Computed values

- LaGaSe2 (lanthanum gallium selenide) [Cm]: PBEsol computed E_gap 0.30 eV
- Na2Li2HfS2O2 [C2/m]: PBEsol computed E_gap 1.70 eV
- YGaF6 (yttrium gallium fluoride) [Fm-3m]: PBEsol computed E_gap 6.69 eV
- TiMnO4 (titanium manganese oxide) [P2_1/c], (001) plane strained biaxially by -2%: r2SCAN computed E_gap 1.14 eV
- WO3 (tungsten oxide) [P6_322], lattice fixed to that of TeO3: WC computed E_gap 1.68 eV [lab value: WO3 (P21/c): band gap = 2.7 eV (n-type)]
- BeP2 (beryllium phosphide) [P2_1/c], under 5 GPa pressure: HSE06 computed E_gap 1.66 eV
- Ca4AsSe2Cl [I4/mmm]: LDA computed E_gap 1.35 eV
- LaFCl2 [R3m], +1.5% [1-100] uniaxial strain, lateral dimensions fixed: B3LYP computed E_gap 6.27 eV
- Na3TaF8 [C2/c], +1% biaxial strain in the (100) plane: evGW0@r²SCAN computed E_gap 10.03 eV
- Mn-Pt-Ni compound Mn4Pt4Ni [I4/mmm]: HSE12s (remark: not the ground state) computed E_gap 0.00 eV
- Nb-W-Ru-Rh compound NbWRu2Rh2 [Imm2]: HSEsol computed E_gap 0.00 eV
- In-Y-Al compound InYAl [P-62m]: PBEsol computed E_gap 0.00 eV
- TaW2Al [Fm-3m], on the lattice of TaW2Cu: HSE06 computed E_gap 0.00 eV
- cubic WSnO4: HSE06 computed E_gap 4.58 eV [lab value: optical gap = 2.91 eV (β, powder, microcubes)]
- In3GaTe4 (indium gallium telluride) [P3m1]: r²SCAN+D4 computed E_gap 0.58 eV
- Cr-Ni compound CrNi [Pm-3m]: HSE06 computed E_gap 0.00 eV
- Nb-Ru-Co-Ir compound NbRuCoIr [F-43m]: GW (G₀W₀@PBE) computed E_gap 0.00 eV
- Ca-Zn compound CaZn [Cmcm]: MS2 computed E_gap 0.00 eV
- PdNiF6 (palladium nickel fluoride) [R-3], ↑↑↓↓ spin order: PBEsol (remark: doubtful) computed E_gap 0.78 eV
- Ba2NiZn3Si2 (barium nickel zinc silicide) [P3m1]: PBEsol computed E_gap 0.00 eV
- Ta5VRhSb (tantalum vanadium rhodium antimonide) [Pmm2]: HSE06 computed E_gap 0.00 eV
- Ni3Sb (nickel antimonide) [P6_3/mmc], under 5 GPa pressure: r2SCAN computed E_gap 0.00 eV
- Al4As3Sb [P-4m2]: vdW-DF3-opt2 computed E_gap 1.02 eV
- orthorhombic Sb2Se3 [Pnma], +4.5% [001]/[010] shear strain: r²SCAN+D3(BJ) computed E_gap 1.09 eV [lab value: unstrained Sb2Se3 (orthorhombic, Pnma): band gap = 1.2 eV]